Computed values

| Formula | Space group | System | Functional | Remark | Result |
|---|---|---|---|---|---|
| amorphous SiO2 with one OH group to six Si (modelled as Si36O75H6) | - | reaction Si-O + HBr → Si-Br + H-O of one molecule with one Si-O bond, at one 1.61 Å bond picked as typical, with the attacked Si bonded to 4 O, and the leaving O to 2 Si at an angle of 156° to the bond | r2SCAN on r2SCAN+rVV10 geometries | the same calculation in r2SCAN+rVV10 missed its lab check on reaction energies; the glass is a bond-switching model | energy change on reaction, starting from the free gas and the gas-free glass (negative when favoured) 1.40 eV |
| uncovered (111) face of iridium | - | N atom (bonded to H and 2 C, and to Ir of the surface) of intact adsorbed HNEt2, coverage 0.98 per nm² | r2SCAN on r2SCAN+rVV10 geometries | - | initial-state Bader charge of N (no core hole) -1.08 e; Q_Bader of N (final state, incl. core-hole charge) -1.18 e; core-hole-induced increase in the adsorbate's Bader electron count (overestimates CT) 0.48 |
| interstitial hydrogen close to the interface between pseudomorphic In0.5Ga0.5P and GaAs(001) | - | 0.4 Å into the GaAs from interface 1, bonded to 1 P at charge +1, bonded to 1 Ga at charge -1 | HSE06 | one site in one model | total spin moment in charge state 0 1 μ_B; length of the shortest bond formed by the H atom, with P, charge state 0 1.470 Å; IAO-based partial atomic charge on H at total charge 0 -0.03 e; largest atomic Hirshfeld spin population, on In, charge state 0 0.27 μ_B |
| Pca2_1 ZrO2 (011) slab in vacuum (8 cation layers) | - | polar axis c, with 1 × (Cl⁻ added on the positive face and H⁺ added on the negative face) per 38 Å² cell | HSE06 on r2SCAN+rVV10 geometries | not checked against measurements; the bare film is only metastable | adsorption energy ΔE_ads of HCl on the bare slab, normalized per pair of surface charges added (negative if stabilizing) -2.854 eV |
| alpha-Al2O3 | R-3c | C on O's site next to N on O's site, in its lowest form at each charge | r2SCAN | the supercell may bias an open shell's anisotropy; not checked against measurements | rate of change of formation energy with (001) in-plane biaxial tensile strain at charge 0 -213 meV/%; strain sensitivity of the defect formation energy under [100] uniaxial tensile stress, signed minimum over orientations (q = 0) -101 meV/%; highest slope of formation energy vs. tensile strain among defect orientations, uniaxial stress along [100], charge 0 -48 meV/% |
| SiH2I2* → SiHI2* + H* on the Si/Ti-terminated C54-TiSi2(131) surface (lattice parameters a < b < c) | - | - | RPBE//rev-vdW-DF2 | not checked against measurements; an adsorbate has partly split | ΔE of reaction with adsorbates at infinite separation -0.51 eV |
| HZO (HfZrO4) | Pc | N dopant on an O site neighboring a F dopant on an O site, polar orthorhombic phase, Hf and Zr in alternate (001) planes, charge -1, spin 1/2, on the O site with 1 Hf and 2 Zr at a mean 2.11 Å and the O site with 2 Hf and 2 Zr at a mean 2.19 Å, about C1 symmetry, nucleus: O with 2 Hf at 2.13 to 2.18 Å and 2 Zr at 2.14 to 2.18 Å, 2.18 Å from the atom with the most spin | HSE06 | - | smallest-magnitude principal value of the ¹⁷O hyperfine tensor 3.83 MHz; intermediate-magnitude principal value of the ¹⁷O hyperfine tensor 5.17 MHz; principal component of A(¹⁷O) with the largest absolute value -15.2 MHz; core-polarization contribution to the ¹⁷O isotropic hyperfine coupling constant 3.70 MHz |
| a bilayer of MoSSe (S-Mo-Se from the bottom) on MoSSe (Se-Mo-S from the bottom) with its upper layer shifted 1/6 of the cell's long diagonal from AbA AbA stacking | - | at +4% biaxial strain, sites lettered from the bottom, anions in capitals, AbA BcB is at 1/3 | r2SCAN+rVV10 | not checked against measurements | total energy relative to the AbA BcB configuration 55.13 meV per unit cell; interlayer spacing d (between the facing atomic planes) 3.411 Å; electrostatic potential step Δφ across the slab (vacuum above minus below) -12.0 mV |
| WCl5 adsorbed on the clean Ni(111) surface | - | coverage 1.20 per nm², intact | vdW-DF2 | - | length of the shortest adsorbate-to-surface W-Ni bond 2.44 Å |
| acetic acid adsorbed on α-quartz SiO2(0001) with 9.7 F per nm² | - | coverage 0.70 per nm², intact | r2SCAN+rVV10 | - | min. d(H···F), H-bond with the adsorbed molecule's O-H as the donor 1.99 Å; largest change in carbon-oxygen bond length on adsorption -0.016 Å; largest change in carbon-hydrogen bond length on adsorption 0.006 Å; largest Δd(C-C) on adsorption -0.005 Å |
| anatase TiO2(001) hydroxylated to 4.7 terminal OH groups/nm² | - | C atom (bonded to H and 2 C; one of 3 alike) of intact adsorbed pyridine, coverage 0.78 per nm² | HSE06 ΔSCF on r2SCAN+rVV10 geometries | not checked against measurements; the real surface's full reconstruction is left out | C 1s core-electron binding-energy shift relative to C bonded to H and 2 C in pyridine vapor, mean over 3 such atoms -0.12 eV |
| P42/nmc tetragonal ZrO2 containing 6.25% calcium and 12.5% niobium on the metal sites | - | stress-free, one quasi-random Zr26Nb4Ca2O64 cell | PBEsol | not checked against measurements | minimum pseudocubic lattice parameter 5.065 Å; length of the middle pseudocubic axis 5.084 Å; largest of the three pseudocubic cell lengths 5.215 Å |